Simulation summary

[r2SCAN+rVV10] CaInPd (space group Pnma, orthorhombic): average volume per atom = 22.3 Å³/atom